compound  symmetry  functional  result
ZnCdSr4  P4/mmm, tetragonal  r2SCAN meta-GGA  electrons per atom (filled shells, Cd 4d) 10; band centre from the Fermi level (filled shells, Cd 4d) -8.88 eV; electrons per atom (filled shells, Zn 3d) 10; band centre from the Fermi level (filled shells, Zn 3d) -7.09 eV
Ni2Zr2Si3  Cmcm, orthorhombic  r2SCAN meta-GGA  electrons per atom (filled shells, Zr 4d) 3.3; band centre from the Fermi level (filled shells, Zr 4d) -3.03 eV; electrons per atom (filled shells, Ni 3d) 8.9; band centre from the Fermi level (filled shells, Ni 3d) -2.53 eV; electrons per atom (filled shells, Si 3p) 3.0; band centre from the Fermi level (filled shells, Si 3p) -4.25 eV
Ti3C2  C2/m, monoclinic  r2SCAN meta-GGA  electrons per atom (filled shells, Ti 3d) 2.8; band centre from the Fermi level (filled shells, Ti 3d) -2.38 eV; electrons per atom (filled shells, C 2p) 3.4; band centre from the Fermi level (filled shells, C 2p) -3.31 eV
Ni2InSnO6  R3  r2SCAN+U  electrons per atom (filled shells, Sn 5s) 0.7; band centre from the Fermi level (filled shells, Sn 5s) -6.93 eV; electrons per atom (filled shells, Sn 5p) 0.9; band centre from the Fermi level (filled shells, Sn 5p) -4.59 eV; electrons per atom (filled shells, O 2p) 5.0; band centre from the Fermi level (filled shells, O 2p) -3.26 eV
Ta3AgBa4O12  Im-3m, cubic  r2SCAN meta-GGA  electrons per atom (filled shells, Ag 4d) 9.8; band centre from the valence band top (filled shells, Ag 4d) -2.26 eV; electrons per atom (filled shells, Ba 5p) 5.9; band centre from the valence band top (filled shells, Ba 5p) -13.30 eV; electrons per atom (filled shells, Ta 5d) 2.4; band centre from the valence band top (filled shells, Ta 5d) -5.98 eV
ScAuIn2  P4/mmm  r2SCAN meta-GGA  electrons per atom (filled shells, In 5p) 2.3; band centre from the Fermi level (filled shells, In 5p) -3.34 eV
Hf4InS8  R-3m, rhombohedral  r2SCAN+rVV10  electrons per atom (filled shells, In 5s) 1.8; band centre from the Fermi level (filled shells, In 5s) -3.70 eV; electrons per atom (filled shells, In 5p) 0.9; electrons per atom (filled shells, Hf 5d) 2.7; electrons per atom (filled shells, S 3p) 4.6; band centre from the Fermi level (filled shells, S 3p) -4.20 eV
Fe2NiTe2  Ibam, orthorhombic  r2SCAN+rVV10  electrons per atom (filled shells, Te 5p) 4.5; band centre from the Fermi level (filled shells, Te 5p) -3.96 eV
Sr2Rb3SbO6  C2/m, monoclinic  r2SCAN meta-GGA  electrons per atom (filled shells, Rb 4p) 5.9; band centre from the valence band top (filled shells, Rb 4p) -10.23 eV; electrons per atom (filled shells, Sb 5s) 0.8; band centre from the valence band top (filled shells, Sb 5s) -6.71 eV; electrons per atom (filled shells, Sb 5p) 1.1; band centre from the valence band top (filled shells, Sb 5p) -3.36 eV
YIr6Ge3Si  P-6m2  r2SCAN meta-GGA  electrons per atom (filled shells, Ge 4p) 2.8; band centre from the Fermi level (filled shells, Ge 4p) -4.67 eV; electrons per atom (filled shells, Si 3p) 2.8; band centre from the Fermi level (filled shells, Si 3p) -5.67 eV
Pt3PdBa2Ge4  P-4m2, tetragonal  r2SCAN meta-GGA  electrons per atom (filled shells, Ba 5p) 6.0; band centre from the Fermi level (filled shells, Ba 5p) -13.14 eV; electrons per atom (filled shells, Pd 4d) 9.3; band centre from the Fermi level (filled shells, Pd 4d) -3.34 eV; electrons per atom (filled shells, Pt 5d) 9.0; band centre from the Fermi level (filled shells, Pt 5d) -3.50 eV
Sn2AgNi  P-3m1, trigonal  r2SCAN meta-GGA  electrons per atom (filled shells, Ni 3d) 8.9; band centre from the Fermi level (filled shells, Ni 3d) -1.95 eV; electrons per atom (filled shells, Ag 4d) 9.8; band centre from the Fermi level (filled shells, Ag 4d) -5.20 eV; electrons per atom (filled shells, Sn 5s) 1.6; band centre from the Fermi level (filled shells, Sn 5s) -7.33 eV
sodium triborate  Pna21, orthorhombic  r2SCAN meta-GGA  electrons per atom (filled shells, B 2p) 1.1; band centre from the valence band top (filled shells, B 2p) -4.81 eV; electrons per atom (filled shells, O 2p) 4.9; band centre from the valence band top (filled shells, O 2p) -2.83 eV
Rb3Ce2AcTe6  C2/m  r2SCAN+rVV10  electrons per atom (filled shells, Ac 5f) 0.4; band centre from the valence band top (filled shells, Ac 5f) -2.74 eV; electrons per atom (filled shells, Te 5s) 1.7; band centre from the valence band top (filled shells, Te 5s) -10.28 eV; electrons per atom (filled shells, Te 5p) 4.8; band centre from the valence band top (filled shells, Te 5p) -1.92 eV
ZnPtIrHf  I-4m2, tetragonal  r2SCAN meta-GGA  electrons per atom (filled shells, Zn 3d) 9.9; band centre from the Fermi level (filled shells, Zn 3d) -7.52 eV
CrGeNbO6  P42nm  r2SCAN+U  electrons per atom (filled shells, Cr 3d) 4.0; band centre from the valence band top (filled shells, Cr 3d) -2.27 eV; electrons per atom (filled shells, Ge 4s) 0.6; band centre from the valence band top (filled shells, Ge 4s) -8.40 eV; electrons per atom (filled shells, Ge 4p) 0.9; band centre from the valence band top (filled shells, Ge 4p) -5.64 eV